DFT results

GaYCO (R-3m, no. 166) was studied in r2SCAN, where its average electron effective mass equals 0.53 m0.